Simulation summary

Zr2PtS3Se3 [P3m1, #156] | r²SCAN+D3(BJ) | hole mass (harmonic mean over directions): 0.987 m_e